Calculated properties

[LAK on r2SCAN geometries] 1.3×10²¹ cm⁻³ B-doped SiC (polytype 4H, P63mc, Si-site dopant fraction 2.78%), periodically repeated neutral dopants, h site coordinated by 4 C, r2SCAN lattice constants of the pristine host, site symmetry 3m, no SOC (remark: the same calculation in HSE06 missed its lab check; another form is close in energy, and other methods may prefer it): calculated ΔEg on doping (host-like band edges) = -0.053 eV
[r2SCAN on r2SCAN+rVV10 geometries] (2×2)-O/Ru(0001) (0.25 ML, hcp hollow), C atom (in C6H18N3Sn; bonded to 3 H and N; C-N 1.41 Å) of reacted Sn(NMe2)4 (split into C6H18N3Sn (on Ru) and C2H6N (on Ru)), at a coverage of 0.99/nm² (remark: other products may be lower): ground-state Bader charge of C = 0.42 e, QTAIM charge of C in the presence of the core hole, including the hole's charge = -0.71 e, gain in QTAIM electron population of the adsorbate due to the core hole (exaggerates the charge transfer) = 0.61
[r2SCAN+rVV10] perovskite CaTiO3, (001) film at -3% biaxial strain, space group Pm, pseudocubic axes a ≤ b (remark: not checked against measurements): a-axis length = 3.694 Å, b = 3.694 Å, c = 3.938 Å, formula-unit volume = 53.74 Å³, mean angle subtended at a shared anion by adjacent octahedral cations = 152.5 deg, maximum absolute deviation of the lattice angles α, β, γ from 90° = 0.9 deg
[LAK on r2SCAN geometries] low-density a-InGaZnO4 (ρ = 4.75 g/cm³), O atom (bonded to 2 In and 1 Zn at 1.89 to 2.10 Å), undefected host, quenched structure no. 2 (remark: such values missed their lab check; a learned potential made the glass): C_Q(¹⁷O) = 2.69 MHz
[ωB97M-V//ωB97X-D3(BJ)] InBr⁻ + O dissociation channel of isolated InOBr⁻ (remark: not checked against measurements): fragmentation energy at 0 K = 3.73 eV
[harmonic transition-state theory on RPBE//rev-vdW-DF2] bond scission of adsorbed SiH3F that gives SiH2F* and H* on molybdenum (321) (remark: it probably has a faster way to split): lg(k_fwd/s⁻¹) at 200 °C = 12.8, lg(k_fwd/s⁻¹) at 300 °C = 12.8, lg(k_fwd/s⁻¹) at 400 °C = 12.8, base-10 logarithm of the per-site reverse rate constant in s⁻¹ at 300 °C and unit coverages = 3.8, log10 γ at 300 °C, γ = reaction probability per gas-surface collision = 0.0
[r2SCAN+rVV10] supported W_5 cluster on bare ZrN(100), lowest-energy structure lying parallel to the surface: minimum W–W distance within the cluster = 2.45 Å, shortest interatomic distance to N in the surface = 2.00 Å, net Bader charge of the cluster = -0.41 e, μ_spin(cluster), Hirshfeld = 2.8 μ_B, cluster–support adhesion energy, E_adh (gas-phase cluster fixed in the adsorbed geometry as reference, positive for binding) = 15.52 eV
[B2GP-PLYP-D3(BJ)//ωB97X-D3(BJ)] gaseous Zn(NHtBu), name: (tert-butylamido)zinc (remark: not checked against measurements): VIE = 7.48 eV, EA (vertical) = 1.06 eV, EA_adiab = 1.23 eV, vertical detachment energy of the anion = 1.49 eV
[DD-PBE0] N_O in amorphous In-Ga-Zn-O (In:Ga:Zn = 2:1:1), site mean, EF set to the CBM, μ values = ½E(N2) and ½E(O2) (remark: a learned potential made the glass; not checked against measurements, and a related check on crystals missed; a single hole may be bound too weakly): formation energy in charge state 0 = 4.80 eV
[rev-vdW-DF2] bare AlN(10-10), band of the antisymmetric deformation of CH3 bonded to Si (mixed with the antisymmetric deformation of CH3 bonded to Al and Si; 4 modes per cell) at the reacting site after the step SiMe3(NMe2) → SiMe3* + NMe2*, 0.9 nm² surface cell (remark: the product may have lower forms): intensity-weighted band centre (harmonic) = 1394 cm⁻¹
[RPBE on rescaled rev-vdW-DF2 geometries] As substituting for one Ni atom at a depth of 4.0 Å in Ni/Si-terminated NiSi(111), b < a < c setting (remark: the same calculation in rev-vdW-DF2 missed its lab check on pure metals; metastable, as a structure with a displaced host atom lies over 1 eV lower): E_sub (As from AsH3(g) − 3/2 H2(g), Ni to FM bulk Ni) = 2.81 eV
[ωB97M-V//ωB97X-D3(BJ)] gas-phase dissociative electron attachment e⁻ + Sb(vinyl) → Sb + C2H3⁻ (remark: not checked against measurements): thermochemical reaction threshold ΔE(0 K) = 1.81 eV
[r2SCAN+rVV10//rev-vdW-DF2] next CO adsorbed on the (111) face of iridium with an existing adlayer of 5.8 CO/nm², supercell area of 1.03 nm² (remark: the same calculation in rev-vdW-DF2 missed its lab check on clean surfaces): chemisorption or physisorption energy (negative if bound) = -2.19 eV, weakening of adsorption relative to the clean surface (positive if weaker) = 0.24 eV
[RPBE on rescaled r2SCAN geometries] titanium nitride (Fm-3m), I_i defect, energetically most favorable site, I from gaseous I2 dislodges N and takes its place, 6 Ti and 13 N around I, host N moved off regular sites (remark: not checked against measurements; the small cell strains the interstitial, raising its energy): energy of solution ΔE_sol (ZPE not included) = 14.11 eV, zero-point-corrected dissolution energy (zero-point term from r²SCAN) = 14.15 eV
[transition-state theory on HSE06-D3(BJ)//r2SCAN+rVV10] a-SiO2 slab with 4.1 surface OH per nm², reaction O-H* + MoF6 → O-MoF5* + HF at a full inhibitor layer of (dimethylamino)trimethylsilane (bound by SiMe3(NMe2) + H* → SiC3H9* + C2H7N; 2.8 per nm²), less one molecule per cell,, 1.45 nm² surface unit cell, gas-phase pressure of 10 Pa (remark: not checked against measurements; one patch of a glass that a learned potential made; the slab has a lower form; with estimated vibrations): Arrhenius activation energy of the surface reaction starting from the adsorbed state at 400 °C = 1.05 eV, log10[k(400 °C)/s⁻¹] for the adsorbed precursor state reacting = 3.4, log10 of the rate constant of the reverse reaction in s⁻¹ at 400 °C = 6.2, log10 of the reaction probability at 400 °C = -9.7
[LAK + Boltzmann transport with a constant mean free path] PbInRh3S2 (R-3m), relaxed using the r2SCAN functional (remark: the same calculation in r2SCAN missed its lab check; so anisotropic that a polycrystal's value can lie far from the mean): effective carrier density derived from the magnitude of the averaged Hall coefficient at 295 K = 0.559 ×10²² cm⁻³, 295 K Hall mobility per nm of MFP = 2.42 cm² V⁻¹ s⁻¹
[r2SCAN+rVV10] fluorosilicate glass (SiOF) with 7% F (modelled as Si36F8O68), one Kr atom, at one cell's bottleneck, in a ring of 8 Si and 8 O atoms, centred 2.41 Å from the nearest atom of the undisturbed glass, closest contact Kr to O 2.83 Å (remark: the glass is a bond-switching model): length of the jump through the saddle point = 4.6 Å, maximum net host-atom displacement Δr_max for the jump = 0.4 Å, energy barrier for that single jump from its higher-energy side at coarser settings = 0.18 eV, diffusion barrier of that individual hop from its more stable site, with coarser settings = 1.00 eV
[binary-encounter-Bethe (BEB) theory on Hartree-Fock orbitals with an ωB97M-V threshold] gaseous ClNO2, name: nitryl chloride (remark: not checked against measurements): peak electron-impact total ionization cross section (TICS) = 6.60 Å², energy of the electron-impact ionisation cross-section maximum = 93 eV
[PBEsol + a Boltzmann-Landauer line model] polycrystalline fluorite CoSi2 interconnect line with a 1 nm nonconducting liner, trench twice as deep as wide, 295 K, diffuse walls, no grain boundaries (remark: not checked against measurements; some of the line model's inputs missed their lab checks): line resistance (12 nm trench width) = 660 Ω/μm
[HSE06 on r2SCAN geometries] a-InGaZnO (In:Ga:Zn = 3:2:1), In atom (with a share of the trapped electrons; neighbours O at 2.10, 2.13, 2.35 and 2.41 Å; nearest metal In at 2.89 Å; 2.85 Å from the defect) at interstitial H (charge -1; as a hydroxyl; nearest metals Zn at 2.3 Å, In at 2.5 Å, Ga at 2.6 Å, In at 2.8 Å and In at 3.4 Å) (remark: such values missed their lab check, which had only other elements; a learned potential made the glass; it may ionize in a larger cell; metals trap two of the electrons, and in HSE06 such forms are almost never as stable as charge +1): QCC C_Q for In-115 = -333 MHz, electric field gradient asymmetry parameter = 0.61
[HSE06 hybrid DFT] (Mg, Nb) co-doped monoclinic ZrO2 (P21/c) with 3.12% Mg and 6.25% Nb on the cation sites, no applied stress, one SQS realization with cell contents Zr29Nb2MgO64: ⟨ε^S⟩, static relative permittivity = 20.2, lowest eigenvalue of the clamped static dielectric tensor = 16.7, intermediate principal static dielectric constant at constant strain = 21.1, highest principal component of the static clamped-strain permittivity = 22.8
[transition-state theory on optB88-vdW//r2SCAN+rVV10] amorphous TiO2 with 4.1 OH per nm², reaction C2H3O2* + H2O → AcOH + OH* at a full inhibitor layer of acetic acid (bound by AcOH + OH* → C2H3O2* + H2O; 4.1 per nm²), 1.46 nm² cell, gas at 10 Pa (remark: r2SCAN+rVV10 missed its lab check on layers' densities and losses; includes a rearrangement of the surface; one patch of a glass that a learned potential made; the loss may only thin the layer): log10 of net reaction events per site per second at 150 °C, disregarding competing reactions = -0.2, log10 of net reaction events per site per second at 250 °C, disregarding competing reactions = 1.0, log10 of net reaction events per site per second at 350 °C, disregarding competing reactions = 1.9, log10 of net reaction events per site per second at 450 °C, disregarding competing reactions = 2.5
[HSE06 hybrid DFT] gallium nitride, Os_Ga defect, N↑ − N↓ equivalent to 0 μB at q = +1 and 1 μB at q = 0 (remark: such energies were too low in their lab check): vertical electron photoionization energy of the defect in charge state 0 = 1.03 eV, vertical emission energy for radiative hole capture at charge state 0 = 2.19 eV
[PBE0-D3(BJ)] gas-phase reaction InH2Me → InH + CH4 (remark: not checked against measurements): HTS − H_reactants at 298 K, single step = 224.5 kJ mol⁻¹, entropy of activation at 298 K and 1 bar (one step) = 2 J/(mol K)
[ωB97M-V/SMD//B3LYP-D4] hydrolytic scission of the Si–N linkage of Si(OH)3-NHSiH3, a molecular model of silicon nitride, facilitated by 1,2-diaminoethane in aqueous medium, 3 additional explicit H₂O, etchant at 1 mol L⁻¹, associative reaction path (remark: this method missed its lab check; ωB97M-V's Si-N barriers are far below those from measured etch rates): gas-phase electronic contribution to the activation free energy at 25 °C = -13.4 kJ mol⁻¹, implicit-solvent correction to the activation free energy at 25 °C = 10.1 kJ mol⁻¹, zero-point vibrational energy (ZPVE) contribution to the Gibbs energy of activation at 25 °C = 10.7 kJ mol⁻¹, thermal enthalpy part of the Gibbs energy barrier at 25 °C = -5.9 kJ mol⁻¹, −TΔS contribution to ΔG‡ at 25 °C = 66.6 kJ mol⁻¹
[transition-state theory on HSE06-D3(BJ)//r2SCAN+rVV10] OH-terminated a-WO3 (4.1 OH/nm²) as a model for tungsten native oxide, reaction OH* + aniline → NHPh* + H2O, 1.46 nm² surface unit cell, gas-phase pressure of 10 Pa (remark: r2SCAN+rVV10 missed its lab check on sticking probabilities; an upper limit; from a constrained structure, not a true saddle; one patch of a glass that a learned potential made; with estimated vibrations): log10 of net reaction events per site per second at 150 °C, disregarding competing reactions = -8.8, log10 of net reaction events per site per second at 250 °C, disregarding competing reactions = -7.3, log10 of net reaction events per site per second at 350 °C, disregarding competing reactions = -6.2, log10 of net reaction events per site per second at 450 °C, disregarding competing reactions = -5.4
[r2SCAN + a Boltzmann size-effect model] gamma′-AlCu3, upper face (101), I parallel to the (101) plane and ⊥ [010], single grain, diffuse surfaces (p = 0), lattice parameters with a less than b (remark: not checked against measurements; its bulk resistivity comes from a calculation that missed its lab check): line resistivity at 295 K (5 nm CD, aspect ratio 1) = 19.7 μΩ-cm, line resistivity at 295 K (10 nm CD, aspect ratio 1) = 12.0 μΩ-cm, line resistivity at 295 K (20 nm CD, aspect ratio 1) = 8.10 μΩ-cm
[DFT (PBEsol)] NbSi2 (P6222), randomly placed Nb atoms on Si sites, 3.2 per 100 lattice sites, or 5% of the Si sites: crystallographic density Dx = 5.85 g cm⁻³, (V − V_perfect)/V_perfect at equal number of lattice sites (uncertainty ≥ 0.5 pp) = 1.7 %
[RPBE//rev-vdW-DF2] AlI3* on Al/Rh-terminated RhAl(110) (remark: the same calculation in rev-vdW-DF2 missed its lab check on binding energies; some starts fell apart, so it may be short-lived): harmonic Gibbs free energy of adsorption at 10 Pa and 200 °C = -0.25 eV, harmonic Gibbs free energy of adsorption at 10 Pa and 300 °C = 0.02 eV, harmonic Gibbs free energy of adsorption at 10 Pa and 400 °C = 0.28 eV
[B2GP-PLYP-D3(BJ)//ωB97X-D3(BJ)] gaseous TiF4(OMe2), name: (dimethyl ether)tetrafluorotitanium (remark: not checked against measurements): VIE = 11.57 eV, first adiabatic ionization energy (cation fragmented but still loosely held together) = 10.27 eV, EA (vertical) = 0.25 eV, EA_adiab = 1.21 eV, vertical detachment energy of the anion = 2.15 eV
[r2SCAN+rVV10] polar orthorhombic (Pca21) HfO2 with La on 6.25% of the cation sites and W on 3.12% of the cation sites, stress-free, one quasi-random Hf29La2WO64 cell, uniform polarization reversal with the polar and spacer layers swapping roles (remark: this method missed its lab check; another path to the same state is lower; real films switch at far lower fields): intrinsic coercive field for forward switching, from the steepest slope of the energy path = 11.7 MV/cm, intrinsic Ec from the steepest slope of the path (backward) = 12.6 MV/cm
[r2SCAN + spin-orbit coupling] InCa2 (Pnma), structure optimized with r2SCAN, axes chosen so that c > a > b: ballistic-limit conductance per cross-sectional area, current crossing the (111) plane = 0.173 ×10¹⁵ S/m²